Task: estimate the DFT-r2SCAN result for an O atom (bonded to 1 In, 1 Ga and 1 Zn; 2.06 Å from the defect) at interstitial H (charge -1; as a hydroxyl; nearest metals Ga at 2.4 Å, Zn at 2.7 Å, In at 2.7 Å, Ga at 2.9 Å and Ga at 3.0 Å) in amorphous form of InGaZnO₄ (remark: not checked against measurements; a learned potential made the glass; metals trap two of the electrons, and in HSE06 such forms are almost never as stable as charge +1; includes a lasting rearrangement of the glass; without the cell's charged background, about 0.2 eV higher per unit of positive charge; with the core hole its sign may differ).
Answer: initial-state O 1s binding-energy shift (relative to its element's mean in the defect-free film) 0.09 eV and initial-state O 1s binding-energy shift (relative to the same atom without the defect) 0.04 eV

Q: What does rev-vdW-DF2 give for the band of the symmetric C-H stretch of CH2 bonded to two C (one mode per cell) at the reacting site after the step O-H* + Ru(EtCp)(dmpd) → O-Ru(EtCp)* + Hdmpd (dmpd = 2,4-dimethylpentadienyl) on α-cristobalite SiO₂(101) surface with 4.9 single silanol groups per nm² (supercell cross-section 1.6 nm²) (remark: the product may have lower forms)?
A: The mean length of the stretching bonds is 1.108 Å.

Task: estimate the r2SCAN+rVV10 result for the removal of one surface atom as SiF2(g) on F-exchanged Si(100)-(2×1):Cl (one Cl per dimer atom) with 5.1 Cl per nm² converted to F (1.18 nm^2 surface supercell) (remark: not checked against measurements; an upper bound).
Answer: removal energy (at the easiest site found, with any ligands taken from the surface) 4.94 eV

Task: estimate the r2SCAN ΔSCF on r2SCAN+rVV10 geometries result for a Cl atom (bonded to Ti, and to Ru of the surface; one of 2 alike) of intact adsorbed TiCl4 on pristine Ru(0001) (adsorbate coverage of 0.99 per nm²) (remark: not checked against measurements).
Answer: core-level Cl 2p3/2 binding-energy shift (relative to Cl bonded to Ti in gaseous TiCl4, after adding the adsorbate-free surface's work function) -2.49 eV, initial-state part of the Cl 2p3/2 shift (relative to Cl bonded to Ti in gaseous TiCl4, after adding the adsorbate-free surface's work function) -0.10 eV and final-state (screening) part of the Cl 2p3/2 shift (relative to Cl bonded to Ti in gaseous TiCl4, after adding the adsorbate-free surface's work function) -2.39 eV

Task: estimate the RPBE on r2SCAN geometries result for one impact of a neutral 50 eV Ar atom on bare monoclinic HfO2(-111) (incident along the normal, aimed at a point 0.1 Å from the highest Hf atom, on a line that passes 1.69 Å from O at the top and 0.10 Å from Hf 0.9 Å below the top, slab at 0 K, at the moment of the greatest force on the projectile) (remark: not checked against measurements; the pseudopotentials make the closest collision's repulsion too high; one trajectory, not a mean).
Answer: potential energy (relative to the slab at rest and the projectile far away) 42.17 eV